With HSE06, we obtain for Vac_S (q = 0) (site 4 of 4) in Pb4Mg3S7 (R-3m, No. 166) (42-atom cell) a calculated gap between filled and empty levels of 0.000 eV. Calculations on a (100)-oriented hafnium(IV) oxide surface (Pmn2_1, No. 31) (6.8 Å film) with HSE06 (remark: doubtful: two programs disagree under PBEsol) yield a calculated band gap of 5.06 eV. In experiments on bulk HfO2 (phase not stated), the band gap is 5.68 eV (approximate value). Calculations on Rh2AuIr13 (Cm, No. 8) (close pair) with HSEsol (remark: doubtful: it includes the strain energy of another functional's geometry) yield an interaction energy of the pair (negative for attraction) of -0.106 eV. Calculations on Pt10Mo5Ta (Immm, No. 71) with HSE06 yield a formation energy of -0.27 eV/atom.